compound; case; theory; remark; result
CN adsorbed on Mo(110) with an O precoverage of 10.7 nm⁻²; A = 1.12 nm²; rev-vdW-DF2; "this method missed its lab check on clean surfaces; the layer has a lower arrangement that the search missed"; "ΔE_form with CH4, NH3 and H2 gases as the energy reference 1.24 eV; change in adsorbate binding energy from the clean surface (positive = weakened, negative = strengthened) 0.80 eV"
CHCHO adsorbed on Ru(0001); -; r²SCAN+rVV10//rev-vdW-DF2; the same calculation in rev-vdW-DF2 missed its lab check; ΔE_form with CH4, H2O and H2 gases as the energy reference 1.96 eV
CH3NHC(ads) on Ir(111); -; RPBE//rev-vdW-DF2; the same calculation in rev-vdW-DF2 missed its lab check; ΔE_form with CH4, NH3 and H2 gases as the energy reference 2.17 eV
O_i in low-density a-InGaZnO4 (ρ = 4.75 g/cm³); at a site where it rests at charge 0 as a peroxide ion, with O bonded to Zn at 1.96 Å, Ga at 2.13 Å, and O bonded to Zn at 2.02 Å, In at 2.16 Å, Fermi level at the conduction band minimum, against ½O2; HSE06; "a learned potential made the glass; not checked against measurements, and a related check on crystals missed; one site in one model"; "energy required to form the defect in charge state 0 0.89 eV; energy required to form the defect in charge state -2 -1.02 eV"
CHCCH(ads) on Rh(111); -; rev-vdW-DF2; this method missed its lab check; formation energy relative to CH4(g) and H2(g) 3.07 eV